DFT results

At the PBEsol level, Ru5Rh(001) (C2/m) (8.5 Å thick film) shows a surface energy of 2.8 J/m².
At the r2SCAN level, Ca2Ni3O8(110) (C2/m) (5.0 Å thick film) shows a surface energy of 1.2 J/m².
At the MACE-MPA-0 (machine-learned potential) level, HfPt2Au(110) (P4/mmm) (4.9 Å thick film) shows a surface energy of 1.1 J/m².
At the HSE06 level, Hf4Fe(100) (I4/m) (3.8 Å thick film) (remark: doubtful: it includes the strain energy of another functional's geometry) shows a surface energy of 1.8 J/m².